Simulation summary

* Cs3KAg2Sb2 in Pm: PET-OMat-S+D3(BJ) (machine-learned potential) Voigt–Reuss–Hill shear modulus 5.97 GPa, Young's modulus (Voigt–Reuss–Hill average) 15.92 GPa, highest Gamma-point phonon wavenumber of the calculated cell 187.5 cm^-1, mixing energy relative to K2AgSb and Cs2AgSb in the Cmcm structure 11.91 meV per atom, Poisson's ratio νH in the Hill approximation 0.334, longitudinal wave velocity of the polycrystalline aggregate 2.244 km/s
* Sr6GeO8 in Fm-3m: rigid-ion Morse (force field) Voigt–Reuss–Hill shear modulus 45.54 GPa, Young's modulus (Voigt–Reuss–Hill average) 114.2 GPa, elastic modulus C11 152.8 GPa, elastic modulus C12 39.68 GPa, elastic modulus C44 39.40 GPa, Poisson's ratio νH in the Hill approximation 0.254
* BiY4La4Sb3 in I4mm: PET-MAD-S 1.6 (machine-learned potential) Voigt–Reuss–Hill shear modulus 26.74 GPa, Young's modulus (Voigt–Reuss–Hill average) 68.42 GPa, highest Gamma-point phonon wavenumber of the calculated cell 175.8 cm^-1, mixing energy relative to LaYBi and LaYSb in the P4/nmm structure 1.487 meV per atom, Poisson's ratio νH in the Hill approximation 0.279, longitudinal wave velocity of the polycrystalline aggregate 3.654 km/s
* Sr2HfS4 in I4/mmm: DFT-LDA Voigt–Reuss–Hill shear modulus 34.19 GPa, Young's modulus (Voigt–Reuss–Hill average) 88.63 GPa, elastic modulus C11 156.0 GPa, elastic modulus C12 26.22 GPa, elastic modulus C13 37.28 GPa
* KRb2TeH in P4/mmm: SevenNet-l3i5 (machine-learned potential) Voigt–Reuss–Hill shear modulus 10.68 GPa, Young's modulus (Voigt–Reuss–Hill average) 27.47 GPa, elastic modulus C11 34.15 GPa, elastic modulus C12 13.44 GPa, elastic modulus C13 16.20 GPa, elastic modulus C33 33.11 GPa
* In3CuSr2 in Cm: PET-OMat-S (machine-learned potential) Voigt–Reuss–Hill shear modulus 18.25 GPa, Young's modulus (Voigt–Reuss–Hill average) 47.12 GPa, Poisson's ratio νH in the Hill approximation 0.291, longitudinal wave velocity of the polycrystalline aggregate 3.280 km/s, S-wave velocity of the polycrystalline material 1.781 km/s, ΘD (elastic) 194.7 K
* ZnCd2S2Te in I-4m2: SevenNet-l3i5 (machine-learned potential) Voigt–Reuss–Hill shear modulus 15.38 GPa, Young's modulus (Voigt–Reuss–Hill average) 41.90 GPa, elastic modulus C11 73.17 GPa, elastic modulus C12 31.59 GPa, elastic modulus C13 44.62 GPa, elastic modulus C33 67.40 GPa
* WScCa2S3O3 in P1: PET-OMAD-S (machine-learned potential) Voigt–Reuss–Hill shear modulus 27.44 GPa, Young's modulus (Voigt–Reuss–Hill average) 73.11 GPa, Poisson's ratio νH in the Hill approximation 0.332, longitudinal wave velocity of the polycrystalline aggregate 4.930 km/s, S-wave velocity of the polycrystalline material 2.471 km/s, ΘD (elastic) 322.5 K